Within rev-vdW-DF2, MoO2Cl2 adsorbed on Mo(110) precovered with 10.7 Si per nm² (1.12 nm² cell) (remark: this method missed its lab check on clean surfaces; an adsorbed state may be short-lived; it may split as it lands) is found to have a coverage-induced change in adsorption energy from the clean surface (positive if weaker) of 2.89 eV.
Within RPBE//rev-vdW-DF2, CO2 adsorbed on Ru(0001) precovered with 9.8 O per nm² (1.02 nm² cell) (remark: the same calculation in rev-vdW-DF2 missed its lab check on clean surfaces; it binds differently on the clean surface) is found to have a coverage-induced change in adsorption energy from the clean surface (positive if weaker) of -0.29 eV.